First-principles data

## rhombohedral BN, free-standing 2D crystal, 2 layers
rev-vdW-DF2 results
average nearest-neighbor distance: 1.451 Å
thickness between the outermost atoms: 3.286 Å
mean spacing of neighbouring layers: 3.285 Å

## L11 PtPd, (11-20)-oriented surface, 5.6 Å film
DFT (PBE) results
average nearest-neighbor distance: 2.632 Å
distance between the top and bottom atomic planes of the slab: 4.243 Å
minimum atomic pair distance r<sub>min</sub>: 2.577 Å

## ZrPtGe<sub>2</sub> (Pmn2<sub>1</sub>, No. 31), (010)-oriented surface, 18.6 Å film
DFT (PBEsol) results
average nearest-neighbor distance: 2.588 Å
distance between the top and bottom atomic planes of the slab: 17.12 Å
minimum atomic pair distance r<sub>min</sub>: 2.499 Å

## beta-TeO<sub>3</sub>, (11-20)-oriented surface, 5.1 Å film
DFT (PBE) results
average nearest-neighbor distance: 1.883 Å
distance between the top and bottom atomic planes of the slab: 5.352 Å
minimum atomic pair distance r<sub>min</sub>: 1.798 Å

## Ge2BiSbTe5 (Cm), (010) surface, 9.2 Å film
DFT (PBE) results
average nearest-neighbor distance: 2.819 Å
distance between the top and bottom atomic planes of the slab: 6.442 Å
minimum atomic pair distance r<sub>min</sub>: 2.731 Å

## TaNbP2 (Imm2), (100) surface, 10.0 Å film
DFT (PBE) results
average nearest-neighbor distance: 2.501 Å
distance between the top and bottom atomic planes of the slab: 8.402 Å
minimum atomic pair distance r<sub>min</sub>: 2.461 Å

## Ti3CN2 (Immm), (001) surface, 18.2 Å film
DFT (PBE) results
average nearest-neighbor distance: 2.096 Å
distance between the top and bottom atomic planes of the slab: 16.54 Å
minimum atomic pair distance r<sub>min</sub>: 2.019 Å

## Si<sub>2</sub>P<sub>2</sub>S (Cmc2<sub>1</sub>, No. 36), (010)-oriented surface, 12.5 Å film
DFT (PBEsol) results
average nearest-neighbor distance: 2.177 Å
distance between the top and bottom atomic planes of the slab: 10.71 Å
minimum atomic pair distance r<sub>min</sub>: 2.108 Å

## Z phase (NbCrN), (100)-oriented surface, 6.0 Å film
DFT (PBE) results
remark: doubtful
average nearest-neighbor distance: 2.008 Å
distance between the top and bottom atomic planes of the slab: 4.665 Å
minimum atomic pair distance r<sub>min</sub>: 1.921 Å

## ZrGeTe<sub>4</sub> (Cmc2<sub>1</sub>, No. 36), (110)-oriented surface, 11.5 Å film
DFT (PBEsol) results
average nearest-neighbor distance: 2.719 Å
distance between the top and bottom atomic planes of the slab: 11.25 Å
minimum atomic pair distance r<sub>min</sub>: 2.570 Å

## LiSbTe<sub>2</sub> (P-42<sub>1</sub>m, No. 113), (100)-oriented surface, 11.0 Å film
DFT (PBEsol) results
average nearest-neighbor distance: 2.906 Å
distance between the top and bottom atomic planes of the slab: 9.601 Å
minimum atomic pair distance r<sub>min</sub>: 2.865 Å

## rutile VO2 (P42/mnm), (001) surface, 7.1 Å film
DFT (PBE) results
average nearest-neighbor distance: 1.836 Å
distance between the top and bottom atomic planes of the slab: 5.667 Å
minimum atomic pair distance r<sub>min</sub>: 1.771 Å

## Pb<sub>5</sub>S<sub>2</sub>Se<sub>2</sub>Te (R-3m, No. 166), (11-20)-oriented surface, 4.3 Å film
DFT (PBEsol) results
average nearest-neighbor distance: 2.776 Å
distance between the top and bottom atomic planes of the slab: 2.498 Å
minimum atomic pair distance r<sub>min</sub>: 2.700 Å

## Ge3Si2C (Imm2), (100) surface, 7.3 Å film
DFT-LDA results
average nearest-neighbor distance: 2.024 Å
distance between the top and bottom atomic planes of the slab: 6.179 Å
minimum atomic pair distance r<sub>min</sub>: 1.770 Å

## rhombohedral Bi<sub>2</sub>Se<sub>3</sub> (R-3m, No. 166), free-standing 2D crystal, 2 layers
PBE+D3(BJ) results
average nearest-neighbor distance: 2.902 Å
thickness between the outermost atoms: 16.54 Å
mean spacing of neighbouring layers: 9.528 Å

## PbS<sub>2</sub> (I4/mcm, No. 140), (100)-oriented surface, 6.1 Å film
DFT (PBEsol) results
average nearest-neighbor distance: 2.352 Å
distance between the top and bottom atomic planes of the slab: 4.564 Å
minimum atomic pair distance r<sub>min</sub>: 2.064 Å

## VPt<sub>2</sub>Se<sub>6</sub> (C2/m, No. 12)
PBE+D3(BJ) results
remark: doubtful: the cell's symmetry or starting geometry may have kept it from a lower structure
average nearest-neighbor distance: 2.515 Å

## MgPbO<sub>2</sub> (P4mm, No. 99), free-standing 2D crystal, 2 layers
rev-vdW-DF2 results
average nearest-neighbor distance: 2.097 Å
thickness between the outermost atoms: 6.187 Å
mean spacing of neighbouring layers: 4.603 Å

## NiAuSn2 (P-3m1), (11-20) surface, 4.2 Å film
DFT (PBE) results
average nearest-neighbor distance: 2.588 Å
distance between the top and bottom atomic planes of the slab: 2.901 Å
minimum atomic pair distance r<sub>min</sub>: 2.556 Å

## HfO<sub>2</sub> (P2<sub>1</sub>2<sub>1</sub>2, No. 18), (010)-oriented surface, 5.1 Å film
DFT (PBEsol) results
average nearest-neighbor distance: 1.962 Å
distance between the top and bottom atomic planes of the slab: 4.324 Å
minimum atomic pair distance r<sub>min</sub>: 1.914 Å

## Janus SnSSe, free-standing 2D crystal, 1 layer
r2SCAN+D3(BJ) results
average nearest-neighbor distance: 2.627 Å
thickness between the outermost atoms: 3.042 Å
a-axis length: 3.739 Å

## MnP-type NiSi (Pnma, No. 62), (100)-oriented surface, 10.2 Å film
DFT (PBEsol) results
average nearest-neighbor distance: 2.263 Å
distance between the top and bottom atomic planes of the slab: 9.269 Å
minimum atomic pair distance r<sub>min</sub>: 2.223 Å

## AgCu<sub>2</sub>Sn (Pmn2<sub>1</sub>, No. 31), (100)-oriented surface, 4.4 Å film
DFT (PBEsol) results
average nearest-neighbor distance: 2.625 Å
distance between the top and bottom atomic planes of the slab: 2.647 Å
minimum atomic pair distance r<sub>min</sub>: 2.544 Å

## RuCo<sub>2</sub> (P-3m1, No. 164), (0001)-oriented surface, 12.5 Å film
DFT (PBE) results
average nearest-neighbor distance: 2.510 Å
distance between the top and bottom atomic planes of the slab: 10.37 Å
minimum atomic pair distance r<sub>min</sub>: 2.457 Å